{"formula": "Br4FeRb2", "sg": "P-1", "xc": "r2SCAN+U+rVV10 shifted to the HSE06 gap", "refractive index in the long-wavelength limit": 1.71, "high-frequency dielectric constant": 2.94, "refractive index at 589 nm": 1.75, "long-wavelength birefringence": 0.018, "optical anisotropy Δn (589 nm)": 0.020, "Abbe value": 30}
{"formula": "C5H12N2S", "sg": "C2/c", "xc": "r2SCAN+rVV10 shifted to the HSE06 gap", "refractive index in the long-wavelength limit": 1.73, "high-frequency dielectric constant": 2.99, "refractive index at 589 nm": 1.77, "long-wavelength birefringence": 0.237, "optical anisotropy Δn (589 nm)": 0.276, "Abbe value": 25}
{"formula": "KO3Sb", "sg": "Fd-3m", "xc": "r2SCAN shifted to the HSE06 gap", "refractive index in the long-wavelength limit": 1.79, "high-frequency dielectric constant": 3.22, "refractive index at 589 nm": 1.83, "Abbe value": 31, "photon energy hν at the 1 per micron onset of direct absorption [eV]": 3.89, "calculated optical absorption onset relative to Eg [eV]": 0.75}
{"formula": "Na5S4Tl", "sg": "P21/m", "xc": "r2SCAN shifted to the HSE06 gap", "refractive index in the long-wavelength limit": 2.09, "high-frequency dielectric constant": 4.39, "refractive index at 589 nm": 2.28, "long-wavelength birefringence": 0.049, "optical anisotropy Δn (589 nm)": 0.112, "photon energy hν at the 1 per micron onset of direct absorption [eV]": 2.39}
{"formula": "AuInS", "sg": "P21/c", "xc": "r2SCAN shifted to the HSE06 gap", "refractive index in the long-wavelength limit": 3.42, "high-frequency dielectric constant": 11.7, "refractive index at 589 nm": 4.38, "long-wavelength birefringence": 0.979, "optical anisotropy Δn (589 nm)": 1.746, "photon energy hν at the 1 per micron onset of direct absorption [eV]": 1.51}
{"formula": "Zn2Ge2AsP3", "sg": "C2", "xc": "r2SCAN shifted to the HSE06 gap", "refractive index in the long-wavelength limit": 3.22, "high-frequency dielectric constant": 10.4, "refractive index at 589 nm": 3.82, "long-wavelength birefringence": 0.032, "optical anisotropy Δn (589 nm)": 0.079, "photon energy hν at the 1 per micron onset of direct absorption [eV]": 2.07}
{"formula": "Ca2Mn3O12Sr2Ti", "sg": "Pm", "xc": "r2SCAN+U shifted to the HSE06 gap", "refractive index in the long-wavelength limit": 2.50, "high-frequency dielectric constant": 6.24, "refractive index at 589 nm": 2.80, "long-wavelength birefringence": 0.029, "optical anisotropy Δn (589 nm)": 0.087, "photon energy hν at the 1 per micron onset of direct absorption [eV]": 2.37}
{"formula": "F6Fr2InRb", "sg": "Fm-3m", "xc": "r2SCAN shifted to the HSE06 gap", "refractive index in the long-wavelength limit": 1.52, "high-frequency dielectric constant": 2.30, "refractive index at 589 nm": 1.52, "Abbe value": 83, "photon energy hν at the 1 per micron onset of direct absorption [eV]": 7.77, "calculated optical absorption onset relative to Eg [eV]": 0.47}
{"formula": "Ge2K3O8U", "sg": "P-3m1", "xc": "r2SCAN+U shifted to the HSE06 gap", "refractive index in the long-wavelength limit": 1.79, "high-frequency dielectric constant": 3.19, "refractive index at 589 nm": 1.82, "long-wavelength birefringence": 0.047, "optical anisotropy Δn (589 nm)": 0.051, "Abbe value": 28}
{"formula": "S2V", "sg": "Fmm2", "xc": "r2SCAN+rVV10 shifted to the HSE06 gap", "refractive index in the long-wavelength limit": 3.74, "high-frequency dielectric constant": 14.0, "refractive index at 589 nm": 3.68, "long-wavelength birefringence": 0.793, "optical anisotropy Δn (589 nm)": 0.542, "photon energy hν at the 1 per micron onset of direct absorption [eV]": 0.93}
{"formula": "Cr5O8Rb", "sg": "C2/m", "xc": "r2SCAN+U shifted to the HSE06 gap", "refractive index in the long-wavelength limit": 2.09, "high-frequency dielectric constant": 4.37, "refractive index at 589 nm": 2.15, "long-wavelength birefringence": 0.107, "optical anisotropy Δn (589 nm)": 0.119, "Abbe value": 28}
{"formula": "BeErF6Rb", "sg": "P21/m", "xc": "r2SCAN shifted to the HSE06 gap", "refractive index in the long-wavelength limit": 1.46, "high-frequency dielectric constant": 2.13, "refractive index at 589 nm": 1.46, "long-wavelength birefringence": 0.012, "optical anisotropy Δn (589 nm)": 0.013, "Abbe value": 120}
{"formula": "CsBiSiS4", "sg": "P21/c", "xc": "r2SCAN+rVV10 shifted to the HSE06 gap", "refractive index in the long-wavelength limit": 2.40, "high-frequency dielectric constant": 5.77, "refractive index at 589 nm": 2.56, "long-wavelength birefringence": 0.120, "optical anisotropy Δn (589 nm)": 0.161, "Abbe value": 11}
{"formula": "amblygonite (AlFLiO4P)", "xc": "r2SCAN shifted to the HSE06 gap", "refractive index in the long-wavelength limit": 1.57, "high-frequency dielectric constant": 2.45, "refractive index at 589 nm": 1.57, "long-wavelength birefringence": 0.015, "optical anisotropy Δn (589 nm)": 0.015, "Abbe value": 100, "measured": "refractive index = 1.6 (amblygonite, at 589 nm, single listed index), size of the birefringence = 0.03 (amblygonite, single crystal, at 589 nm)"}
{"formula": "Na2O7SrU2", "sg": "I4/mmm", "xc": "r2SCAN+U shifted to the HSE06 gap", "refractive index in the long-wavelength limit": 1.91, "high-frequency dielectric constant": 3.65, "refractive index at 589 nm": 1.95, "long-wavelength birefringence": 0.057, "optical anisotropy Δn (589 nm)": 0.057, "Abbe value": 31}
{"formula": "AuBiSe2", "sg": "R-3m", "xc": "r2SCAN+rVV10 shifted to the HSE06 gap", "refractive index in the long-wavelength limit": 3.16, "high-frequency dielectric constant": 10.0, "refractive index at 589 nm": 3.95, "long-wavelength birefringence": 0.213, "optical anisotropy Δn (589 nm)": 0.144, "photon energy hν at the 1 per micron onset of direct absorption [eV]": 2.00}
{"formula": "Li2Pb2O3", "sg": "P21/c", "xc": "r2SCAN+rVV10 shifted to the HSE06 gap", "refractive index in the long-wavelength limit": 2.15, "high-frequency dielectric constant": 4.60, "refractive index at 589 nm": 2.27, "long-wavelength birefringence": 0.141, "optical anisotropy Δn (589 nm)": 0.187, "Abbe value": 12}
{"formula": "O8Se2VY", "sg": "Aem2", "xc": "r2SCAN shifted to the HSE06 gap", "refractive index in the long-wavelength limit": 2.12, "high-frequency dielectric constant": 4.51, "refractive index at 589 nm": 2.23, "long-wavelength birefringence": 0.329, "optical anisotropy Δn (589 nm)": 0.452, "photon energy hν at the 1 per micron onset of direct absorption [eV]": 3.06}
{"formula": "YInS2", "sg": "R3m", "xc": "r2SCAN+rVV10 shifted to the HSE06 gap", "refractive index in the long-wavelength limit": 2.77, "high-frequency dielectric constant": 7.70, "refractive index at 589 nm": 3.16, "long-wavelength birefringence": 0.125, "optical anisotropy Δn (589 nm)": 0.155, "photon energy hν at the 1 per micron onset of direct absorption [eV]": 2.53}
{"formula": "Al2CoO4", "sg": "P3m1", "xc": "r2SCAN+U shifted to the HSE06 gap", "refractive index in the long-wavelength limit": 1.77, "high-frequency dielectric constant": 3.14, "refractive index at 589 nm": 1.79, "long-wavelength birefringence": 0.002, "optical anisotropy Δn (589 nm)": 0.002, "Abbe value": 57, "measured": "Al2CoO4 (Fd-3m): refractive index = 1.74 (pigment, visible light)"}
{"formula": "Nb5O12F", "sg": "Pmma", "xc": "r2SCAN shifted to the HSE06 gap", "refractive index in the long-wavelength limit": 2.34, "high-frequency dielectric constant": 5.49, "refractive index at 589 nm": 2.44, "long-wavelength birefringence": 0.414, "optical anisotropy Δn (589 nm)": 0.494, "Abbe value": 18}
{"formula": "C13H17FO3S", "sg": "P21", "xc": "r2SCAN+rVV10 shifted to the HSE06 gap", "refractive index in the long-wavelength limit": 1.66, "high-frequency dielectric constant": 2.77, "refractive index at 589 nm": 1.69, "long-wavelength birefringence": 0.147, "optical anisotropy Δn (589 nm)": 0.169, "Abbe value": 33}
{"formula": "Br6RbSbZn", "sg": "P312", "xc": "r2SCAN+rVV10 shifted to the HSE06 gap", "refractive index in the long-wavelength limit": 2.03, "high-frequency dielectric constant": 4.10, "refractive index at 589 nm": 2.13, "long-wavelength birefringence": 0.066, "optical anisotropy Δn (589 nm)": 0.082, "Abbe value": 13}
{"formula": "CoFe2MgO24P6Ti3", "sg": "P1", "xc": "r2SCAN+U shifted to the HSE06 gap", "refractive index in the long-wavelength limit": 1.82, "high-frequency dielectric constant": 3.31, "refractive index at 589 nm": 1.72, "long-wavelength birefringence": 0.168, "optical anisotropy Δn (589 nm)": 0.156, "photon energy hν at the 1 per micron onset of direct absorption [eV]": 1.55}
{"formula": "CrInSe3", "sg": "Pnma", "xc": "r2SCAN+rVV10 shifted to the HSE06 gap", "refractive index in the long-wavelength limit": 2.79, "high-frequency dielectric constant": 7.80, "refractive index at 589 nm": 3.45, "long-wavelength birefringence": 0.095, "optical anisotropy Δn (589 nm)": 0.331, "photon energy hν at the 1 per micron onset of direct absorption [eV]": 2.06}
{"formula": "Br4CeCl2Rb2", "sg": "C2/m", "xc": "r2SCAN+rVV10 shifted to the HSE06 gap", "refractive index in the long-wavelength limit": 1.87, "high-frequency dielectric constant": 3.49, "refractive index at 589 nm": 1.97, "long-wavelength birefringence": 0.078, "optical anisotropy Δn (589 nm)": 0.122, "photon energy hν at the 1 per micron onset of direct absorption [eV]": 2.83}
{"formula": "Na2AgTcF8", "sg": "Cmmm", "xc": "r2SCAN shifted to the HSE06 gap", "refractive index in the long-wavelength limit": 1.72, "high-frequency dielectric constant": 2.97, "refractive index at 589 nm": 2.25, "long-wavelength birefringence": 0.469, "optical anisotropy Δn (589 nm)": 1.566, "photon energy hν at the 1 per micron onset of direct absorption [eV]": 2.13}
{"formula": "C4H10O6Zn", "sg": "C2/c", "xc": "r2SCAN+rVV10 shifted to the HSE06 gap", "refractive index in the long-wavelength limit": 1.56, "high-frequency dielectric constant": 2.43, "refractive index at 589 nm": 1.57, "long-wavelength birefringence": 0.135, "optical anisotropy Δn (589 nm)": 0.141, "Abbe value": 66}
{"formula": "Cl4KTl", "sg": "I41/a", "xc": "r2SCAN+rVV10 shifted to the HSE06 gap", "refractive index in the long-wavelength limit": 1.79, "high-frequency dielectric constant": 3.21, "refractive index at 589 nm": 1.85, "long-wavelength birefringence": 0.034, "optical anisotropy Δn (589 nm)": 0.039, "Abbe value": 19}
{"formula": "H2O6Se2Sr", "sg": "P-1", "xc": "r2SCAN+rVV10 shifted to the HSE06 gap", "refractive index in the long-wavelength limit": 1.76, "high-frequency dielectric constant": 3.11, "refractive index at 589 nm": 1.79, "long-wavelength birefringence": 0.140, "optical anisotropy Δn (589 nm)": 0.149, "Abbe value": 41}
{"formula": "AsBeLiO4", "sg": "I-4", "xc": "r2SCAN shifted to the HSE06 gap", "refractive index in the long-wavelength limit": 1.66, "high-frequency dielectric constant": 2.76, "refractive index at 589 nm": 1.68, "long-wavelength birefringence": 0.009, "optical anisotropy Δn (589 nm)": 0.009, "Abbe value": 64}
{"formula": "CoVO4", "sg": "Cmcm", "xc": "r2SCAN+U shifted to the HSE06 gap", "refractive index in the long-wavelength limit": 2.34, "high-frequency dielectric constant": 5.46, "refractive index at 589 nm": 2.44, "long-wavelength birefringence": 0.116, "optical anisotropy Δn (589 nm)": 0.116, "Abbe value": 17}